tetragonal Au₈Ir (I4/mmm) | DFT-PBEsol | density of states within about 0.4 eV of the Fermi level: 0.552 states/eV per atom | shear modulus (Hill average): 25.53 GPa | Young's modulus (Hill average): 73.33 GPa | elastic constant C11: 236.4 GPa | elastic constant C12: 156.4 GPa | elastic constant C13: 182.1 GPa
trigonal Mn₆CN₂ (P-31m), point defect Va_Mn⁰, 27-site supercell | DFT-r2SCAN | density of states within about 0.4 eV of the Fermi level: 0.523 states/eV per atom | spin polarisation near the Fermi level: -12.06 % | net spin moment of the cell: 43.17 μB | largest spin moment on one atom: 3.014 μB
tetragonal NbScAs (P4/nmm) | DFT-HSE06 | density of states within about 0.4 eV of the Fermi level: 0.431 states/eV per atom
RhPt5In2 (Pbam) | SCAN | density of states within about 0.4 eV of the Fermi level: 0.697 states/eV per atom
tetragonal CuO (I4/m), point defect Fe_Cu, site fraction 1/16 | DFT-r2SCAN (remark: doubtful: the cells may be in different spin or electronic states, so their differences needn't come from the stated change) | density of states within about 0.4 eV of the Fermi level: 0.278 states/eV per atom
hexagonal InTi₄GeC₂ (P-6m2), point defect Va_Ti⁰ (site 1 of 2), 32-site supercell | vdW-DF-C09 (remark: doubtful: the average over energy may be far from the value at the Fermi level itself, and can even change the other way) | density of states within about 0.4 eV of the Fermi level: 0.416 states/eV per atom
hexagonal In₃Ca (P6₃/mmc), point defect Bᵢ⁰, 24-site supercell | r2SCAN+SOC | density of states within about 0.4 eV of the Fermi level: 0.449 states/eV per atom
YScPt2 (Fm-3m) | DFT-r2SCAN | density of states within about 0.4 eV of the Fermi level: 0.551 states/eV per atom
tetragonal Al₅Co₄Rh (P4/mmm), point defect Cu_Rh, site fraction 1/4 | DFT-PBEsol | density of states within about 0.4 eV of the Fermi level: 0.494 states/eV per atom
tetragonal ordered IrGa₀.₂Al₀.₈ (P4/mmm), point defect Va_Ir⁰ (site 1 of 3), 40-site supercell | HSE12s | density of states within about 0.4 eV of the Fermi level: 0.154 states/eV per atom
rhombohedral Nb₃CN₂ (R32), point defect Sb_Nb (site 1 of 2), site fraction 1/24 | r2SCAN+SOC | density of states within about 0.4 eV of the Fermi level: 0.355 states/eV per atom
BaSi2 (C2/m) | optB88-vdW (remark: doubtful: the average over energy may be far from the value at the Fermi level itself, and can even change the other way) | density of states within about 0.4 eV of the Fermi level: 0.388 states/eV per atom
WC-type ZrSe (P-6m2), neutral Se-on-Zr antisite, 54-atom cell | DFT-HSE06 | density of states within about 0.4 eV of the Fermi level: 0.188 states/eV per atom
tetragonal Sn₂Ta (I4/mcm) | r2SCAN+rVV10 | density of states within about 0.4 eV of the Fermi level: 0.524 states/eV per atom
tetragonal GaCo₂Fe (P4/mmm) | DFT-PBEsol | density of states within about 0.4 eV of the Fermi level: 0.609 states/eV per atom | spin polarisation near the Fermi level: -14.44 % | largest spin moment on one atom: 2.762 μB
tetragonal FeNb₅ (P4/mmm) | DFT (LDA) | density of states within about 0.4 eV of the Fermi level: 1.051 states/eV per atom | spin polarisation near the Fermi level: 3.72 % | largest spin moment on one atom: 0.753 μB